Simulation summary

Formula; Space group; Theory; Result
LiCuGa2Se4; #121; PBEsol; "single-crystal elastic constant C13 43.16 GPa; single-crystal elastic constant C33 75.66 GPa; single-crystal elastic constant C44 30.08 GPa; Poisson's ratio (Voigt–Reuss–Hill average) 0.310"
In4Se3S; P3m1; rev-vdW-DF2; "single-crystal elastic constant C13 13.08 GPa; single-crystal elastic constant C33 32.04 GPa; single-crystal elastic constant C44 9.71 GPa; Poisson's ratio (Voigt–Reuss–Hill average) 0.271"
ScZrZn2; #123; PBEsol; "single-crystal elastic constant C13 86.89 GPa; single-crystal elastic constant C33 124.0 GPa; single-crystal elastic constant C44 75.24 GPa; Poisson's ratio (Voigt–Reuss–Hill average) 0.312; vL (polycrystal) 5.010 km s⁻¹; vt (polycrystal) 2.621 km s⁻¹"
MnNi2Al3; #123; PBEsol; "single-crystal elastic constant C13 140.8 GPa; single-crystal elastic constant C33 183.1 GPa; single-crystal elastic constant C44 134.5 GPa; maximum site-projected spin moment 2.090 μB; Poisson's ratio (Voigt–Reuss–Hill average) 0.282; vL (polycrystal) 6.830 km s⁻¹"
Nb4CrN5; I4/m; r2SCAN; "single-crystal elastic constant C13 159.8 GPa; single-crystal elastic constant C33 694.1 GPa; single-crystal elastic constant C44 106.0 GPa; maximum site-projected spin moment 2.545 μB; Poisson's ratio (Voigt–Reuss–Hill average) 0.315; vL (polycrystal) 7.806 km s⁻¹"
TiCo6Si6; P6/mmm; PBEsol; "single-crystal elastic constant C13 131.1 GPa; single-crystal elastic constant C33 507.7 GPa; single-crystal elastic constant C44 132.5 GPa; maximum site-projected spin moment 0.241 μB; Poisson's ratio (Voigt–Reuss–Hill average) 0.235; vL (polycrystal) 8.062 km s⁻¹"
Ni2AgSi; #123; PBEsol; "single-crystal elastic constant C13 140.4 GPa; single-crystal elastic constant C33 218.1 GPa; single-crystal elastic constant C44 83.95 GPa; Poisson's ratio (Voigt–Reuss–Hill average) 0.334; vL (polycrystal) 5.507 km s⁻¹; vt (polycrystal) 2.749 km s⁻¹"
CaHgBr2; #166; r2SCAN; "single-crystal elastic constant C13 3.61 GPa; single-crystal elastic constant C33 9.86 GPa; single-crystal elastic constant C44 2.49 GPa; Poisson's ratio (Voigt–Reuss–Hill average) 0.257; vL (polycrystal) 1.849 km s⁻¹; vt (polycrystal) 1.058 km s⁻¹"